Within r2SCAN+rVV10, Rh5GaS8 [F222] is found to have an electronic density of states near the Fermi level (within about 0.4 eV) of 0.490 states/eV per atom.